First-principles data

- amorphous In-Ga-Zn oxide (In:Ga:Zn = 2:3:1), O atom (bonded to 1 In, 1 Ga and 2 Zn; 2.67 Å from the defect) at interstitial H (charge -1; as H on metal; nearest metals In at 1.7 Å, Zn at 2.7 Å, Zn at 2.9 Å, Ga at 3.3 Å and Ga at 3.8 Å): HSE06 on r2SCAN geometries (remark: such values missed their lab check; a learned potential made the glass; usually not the lowest form at this charge; includes a lasting rearrangement of the glass) quadrupole coupling C_Q of ¹⁷O -1.67 MHz
- monoclinic gallium(III) oxide, point defect Na_Ga, oct. Ga site, charge state 0: HSE06 (partly with r2SCAN force constants) + T-matrix (remark: not checked against measurements; rough, as an atom is too loosely held to be harmonic) lowest resonant phonon-scattering frequency (sharp or broad, from the scattering phase shifts) 1.5 THz
- amorphous gallium-zinc oxide (1:5 Ga:Zn), Zn atom (bonded to 4 O; 3.19 Å from the defect) at an O vacancy (charge +2; the missing O was bonded to 5 Zn; nearest metals Zn at 2.3 Å, Zn at 2.3 Å, Zn at 2.4 Å, Zn at 2.6 Å and Zn at 2.7 Å): r²SCAN (remark: not checked against measurements; a learned potential made the glass; includes a lasting rearrangement of the glass; without the cell's charged background, about 0.2 eV higher per unit of positive charge; with the core hole its sign may differ) initial-state Zn 1s binding-energy shift (relative to its element's mean in the defect-free film) -0.26 eV, initial-state Zn 1s binding-energy shift (relative to the same atom without the defect) 0.19 eV
- 4H-SiC [P63mc], P on Si's site next to a vacancy of Si, 4H polytype, charge -2, C1 but nearly Cs symmetry, local vibrational mode: the 3rd highest of 3 found about its light atoms, mostly of atoms other than the defect's P, in a phonon gap: r²SCAN (remark: its lab check passed, but had no case like this) harmonic wavenumber 701 cm-1, harmonic wavenumber (¹³C in place of ¹²C at a C 1.86 Å from the defect's P) 683 cm-1
- structurally rearranged, initially clean (001) face of monoclinic ZrO2 that has adsorbed 2.8 HF molecules per square nanometer, surface area of 1.07 nm² per cell: r2SCAN+rVV10 (remark: a rebuilt layer, which a real surface needn't reach) highest occupied level of the slab's upper half (relative to vacuum) -7.65 eV, lowest unoccupied level of the slab's upper half (relative to vacuum) -3.07 eV
- pristine InAs(110), band of the In-N stretch of N bonded to two C and In (mixed with the skeletal bend at N bonded to two C and In; one mode per cell) at the reacting site after the step SiMe3(NMe2) → SiMe3* + NMe2*, in-plane cell area of 1.6 nm²: GGA-PBEsol (remark: not checked against measurements; the product may have lower forms; rough, from few k-points) infrared intensity (per cell, summed over both in-plane directions) 17 km/mol
- reaction Ti(N(CH3)2)2Cl2* → Ti(CH3NCH2)(N(CH3)2)Cl2* + H* on TiN(100): non-spin-polarized r2SCAN+rVV10//rev-vdW-DF2 in VASP (remark: the same calculation in rev-vdW-DF2 missed its lab check; these minima needn't be the lowest) forward barrier from the local minimum just before the transition state 1.851 eV, reverse barrier from the local minimum just after the transition state 0.568 eV
- Si [Fd-3m], interstitial Ar at the 90° Shockley partial, Burgers vector 1/6⟨112⟩, line along ⟨110⟩, glide plane (111), core structure: glide set, with the double-period reconstruction, one defect per 15.4 Å of line: r²SCAN distance from Ar to its nearest atom (at the core, charge 0) 2.74 Å, Löwdin charge of Ar (at the core, charge 0) 0.22 e, distance of its best site from the core's centre (charge 0) 1.9 Å, excess Voronoi volume of its best site in the clean core (charge 0) 3.4 %